First-principles data

Crystal & Functional & Remark & Result \\
\hline
cubic ZnS (100)/tetragonal Cu₂ZnGeS₄ (001) & r2SCAN+rVV10 & - & work of interfacial separation 1.45 J m-2; shortest film–substrate distance 2.25 Å; interfacial dipole 0.736 eV \\
rhombohedral RbLuS₂ (10-11)/tetragonal CuGaS₂ (110) & r2SCAN+rVV10 & - & work of interfacial separation 0.304 J m-2; shortest film–substrate distance 2.31 Å; interfacial dipole -2.02 eV \\
cubic TiIr₃ (100)/cubic Au (100) & r2SCAN+rVV10 & - & work of interfacial separation 4.09 J m-2; shortest film–substrate distance 2.67 Å; ΔΦ (TiIr₃ relative to Au) -0.0674 eV \\
cubic Al (100)/rhombohedral CaSnF₆ (01-12) & r2SCAN+rVV10 & this method failed a lab check: work of separation & work of interfacial separation 0.275 J m-2 \\
Ibam SiSe2(010) on F-43m CdS(110), fit 2 & r2SCAN+rVV10 & - & work of interfacial separation 0.182 J m-2; shortest film–substrate distance 3.28 Å; interfacial dipole -0.416 eV \\
orthorhombic CuTe (001)/tetragonal Zr₂Ni (101) & r2SCAN+rVV10 & - & work of interfacial separation 2.61 J m-2; shortest film–substrate distance 2.55 Å; ΔΦ (CuTe relative to Zr₂Ni) 1.25 eV \\
tetragonal BaSrTi₂O₆ (100) [perovskite (110)]/cubic HoNiSb (110) & r2SCAN+rVV10 & - & work of interfacial separation 1.69 J m-2; shortest film–substrate distance 2.00 Å; interfacial dipole 0.156 eV \\
hexagonal Mg (10-10)/orthorhombic Fe₃C (010) & r2SCAN+rVV10 & - & work of interfacial separation 1.90 J m-2; shortest film–substrate distance 2.25 Å; ΔΦ (Mg relative to Fe₃C) -0.409 eV \\